Simulation summary

1. (010)-oriented AlInN2 surface in Cm, 6.6 Å film: HSE06@PBE computed direct band gap 2.176 eV [measured: Al0.5In0.5N (alloy, wurtzite, P63mc): optical gap = 2.56 eV (film, sputtered on sapphire, degenerate n-type 10^20-10^21 cm-3, Burstein-Moss shifted)]
2. MoTe2 in P21/m, sheet, 2 layers: PBE+D3(BJ) D(E) averaged from about 0.2 eV below to about 0.2 eV above EF 0.313 states/eV per atom